Computed values

The reaction MoCl5 → MoCl4* + Cl* at a full inhibitor layer of C6H6 (bound by C6H6 → C6H5* + ½ H2; 2.6 per nm²) on clean Mo(110) (1.54 nm² surface unit cell, gas-phase pressure of 10 Pa) was studied in transition-state theory on rev-vdW-DF2//r2SCAN+rVV10 (remark: not checked against measurements; an upper limit; the inhibitors move aside, over an unknown barrier; with estimated vibrations), where its log10 of the reaction probability per collision (400 °C) equals 0.0.